compound, space group, functional, energy relative to the ordered Pna21 structure [meV per atom]
orthorhombic zinc tin nitride (ZnSnN2), "Pmc21, no. 26", LAK, 2.479